PBEsol ΔSCF on r2SCAN+rVV10 geometries run on Ru(0001) with 1 ML of H in fcc sites, surface Ru atom (bonded to 2 H and 9 Ru, and to C of the adsorbate; 0.1 Å above the adsorbate-free surface's top heavy atom) beside reacted 3-hexyne (turned into C6H11 (with H from the slab, on H and Ru)), coverage 0.99 per nm² (remark: its lab check passed, but had no case like this; other products may be lower) finished: Ru 3d5/2 core-electron binding energy (CEBE) from EF on a scale anchored to one measured line = 279.82 eV, Ru 3d5/2 BE shift from the substrate signal = -0.17 eV
HSE06-D3(BJ)//r2SCAN+rVV10 run on fluorinated (0001)-oriented alpha-phase Al2O3, fluorine areal density 15.3×10¹⁴ cm⁻², reaction AlH3* → Al vacancy + AlH3(g) at a top Al atom (originally bonded to 3 O and 3 F), 1.37 nm² cell (remark: not checked against measurements) finished: energy required for desorption of the etch product = 3.64 eV
r2SCAN ΔSCF run on zinc-blende InP [F-43m], indium-site vacancy adjacent to a hydrogen interstitial (V_In–H_i), charge -2, atom: P with 1 H at 1.42 Å and 3 In at 2.56 Å, 1.4 Å from the defect (remark: such values missed their lab check, which had only other elements; one k-point can split like atoms by about 0.3 eV) finished: P 2p core-level binding energy shift from the defect-free crystal = 0.03 eV, initial-state contribution to the P 2p core-level shift relative to the perfect crystal = -0.24 eV, final-state contribution to the P 2p core-level shift relative to the perfect crystal = 0.27 eV
B3LYP-D4/C-PCM run on second intermediate in the aqueous cleavage of the Si-Si bond of SiF-Si across the dimer of a nine-atom cage cut from Si(100) and capped with H (a cluster model of silicon) by HF, 3 further explicit waters, etchant at 1 mol/L, associative path; at this point: with the bond broken and a new group on the center finished: Si–Si(leaving group) distance = 4.315 Å
HSE06 (relaxed in HSE06) run on interstitial hydrogen in amorphous indium gallium zinc oxide (In:Ga:Zn = 10:1:1) (remark: a learned potential made the glass; not checked against measurements; some of its traps are shallow in r2SCAN, and may ionise in a larger cell) finished: standard deviation across sites of the energy of a hydroxyl next to two trapped electrons relative to the hydride in charge state -1 = 0.35 eV
optB88-vdW//rev-vdW-DF2 run on breakdown of SiHCH3 already adsorbed on cobalt (0001) into CH3* and SiH* (remark: not checked against measurements) finished: reaction energy at infinite separation of the adsorbed species = 0.50 eV
B3LYP-D4/C-PCM with no outer waters run on aqueous-phase [Au(C3H4N2)(H2O)3]3+, square planar, singlet, ligand bound by 1 ring N, protonated at ring N; ligand, in any protonation state: imidazole finished: length of the bond between Au and the ring N of the ligand = 1.975 Å, r_min(Au–O_water) = 2.013 Å, longest Au–OH2 bond length = 2.052 Å
r²SCAN run on wurtzite Al0.75Sc0.25N alloyed with Y at 16.7% of the cation sites, (0001) film at -3% biaxial strain, one quasi-random Al28Sc12Y8N48 cell, lowest unconstrained path found for polarization reversal in 48 formula units (remark: not checked against measurements) finished: ΔEsw (switching barrier) = 48.4 meV per formula unit